Simulation summary

GaN (gallium nitride), Mn$_\text{Ga}$–F$_\text{N}$ pair, charge +2, Cs symmetry by PBEsol at r²SCAN's lattice => mean distance from F to 3 Ga neighbours (for the defect's F) 2.165 Å